{"compound": "4H-carborundum", "system": "interstitial H atom (Hᵢ), polytype 4H, defect charge -1, defect conc. 1E20/cm3, excl. free-carrier scattering", "method": "r2SCAN + T-matrix and Boltzmann transport", "remark": "this method missed its lab check on dopants that give free carriers; the defect's scattering is probably a little low", "lattice thermal conductivity perpendicular to the c axis at 300 K [W/m-K]": 284, "lattice thermal conductivity along the c axis at 300 K [W/m-K]": 248}